Simulation summary

DFT (r2SCAN) predicts that MgAg4 in I4/m has a number of 4d electrons per silver atom in filled states of 9.9 and a DOS-weighted average of E − E_F over occupied Ag 4d states of -4.99 eV. DFT (r2SCAN) gives Sc5Rh2 in C2/c a reflection dip wavelength λ_dip of 480 nm and a R at the reflectance dip of 40 %. r2SCAN+rVV10 shifted to the HSE06 gap predicts that TlErSnCl6 in P312 (remark: 4f levels left out) has an energy at which direct absorption first reaches 1 per micrometre of 4.56 eV, a calculated absorption threshold measured from the band-gap energy of 0.03 eV, an energy at which direct absorption first reaches 10 per micrometre of 4.67 eV, a direct absorption coefficient at 589 nm of 0.00 per μm and a limiting efficiency of a 0.5-micrometre-thick solar cell based on the direct absorption spectrum of 0.0 %. DFT (r2SCAN) gives Ti3ZrMgS8 in R-3m, No. 166 an inverse volume compressibility of 48.8 GPa. DFT (r2SCAN) gives InZr6Mg in Pm-3, No. 200 an unscreened free-carrier plasma energy ħω_p of 2.78 eV, a lowest bulk plasmon energy of 15.40 eV, a plasmonic quality factor −ε_1/ε_2 at 633 nm of 0.47, a total solar absorptance of an opaque surface of 33 %, a visible light transmittance of a 10 nm film of 21 % and a mean interband ε″ (800–2500 nm) of 60. DFT (r2SCAN) gives RuFe4Nb in F-43m, No. 216 a Nb-4d N(E_F) per eV per Nb atom of 0.85, a Fe-3d N(E_F) per eV per Fe atom of 0.63 and a Ru-4d N(E_F) per eV per Ru atom of 0.83. r2SCAN+rVV10 predicts that Ca2AsAt in R-3m, No. 166 has an E_f of -1.55 eV atom⁻¹. r2SCAN+rVV10 gives ScNaGe2Cl8 in P-1, No. 2 a calculated electronic band gap of 3.14 eV. DFT (r2SCAN) predicts that Rh3Sc2Si in P6_3/mmc, No. 194 has an interband ε_2 at 0.5 eV of 68, an interband ε_2 at 0.75 eV of 50, an interband ε_2 at 1 eV of 35, an interband ε_2 at 1.25 eV of 31, an interband ε_2 at 1.5 eV of 32 and an interband ε_2 at 2 eV of 27. DFT (r2SCAN) gives Pb3Cu3P4O16 in C2/c, No. 15 an effective DOS N_v (T = 300 K) of 4.2e+20 per cm³, a VB1–VB2 splitting in the spin channel of the VBM of 0.00 eV and an absolute VBM↑–VBM↓ separation of 0.37 eV. r2SCAN+rVV10 gives ordered Cs0.5K1.5O in Pn-3m, No. 224 a density of states effective mass for electrons of 0.40 m0, a N_c at room temperature of 6.4e+18 per cm³, a spacing of the two lowest CBs of 0.98 eV, an effective mass of a hole (m*_h) of 3.2 m0, a density of states effective mass of holes of 6.3 m0 and an effective DOS N_v (T = 300 K) of 3.9e+20 per cm³. DFT (r2SCAN) gives TlCdO(AsO4) in C2/c an average net Bader charge per Tl atom of 1.72 e, an average net Bader charge per Cd atom of 1.40 e, an average net Bader charge per As atom of 2.78 e and an average net Bader charge per O atom of -1.18 e. hybrid DFT (HSE06) predicts that InMnCl3 in C2/m, No. 12 has a calculated smallest direct band-gap energy E_g,dir of 3.42 eV. DFT (r2SCAN) predicts that CdHg2PbF8 in I-4m2, No. 119 has a density of states effective mass for electrons of 1.9 m0, a N_c at room temperature of 6.8e+19 per cm³, a spacing of the two lowest CBs of 1.91 eV, an effective mass of a hole (m*_h) of 3.6 m0, a density of states effective mass of holes of 6.4 m0 and an effective DOS N_v (T = 300 K) of 4e+20 per cm³. r2SCAN+U predicts that Ca4Mn2O7 in Cmce has a shear modulus of elasticity of 61.6 GPa, a Young's modulus (Y) of 157 GPa, a Poisson's ratio ν of 0.28, a ρ of 3.92 g cm⁻³, an inverse volume compressibility of 113 GPa and an elastic anisotropy (universal index) of 0.87. r2SCAN+rVV10 gives Hg2BaBr6 in C2/c, No. 15 an average net Bader charge per Ba atom of 1.58 e, an average net Bader charge per Hg atom of 0.72 e and an average net Bader charge per Br atom of -0.50 e.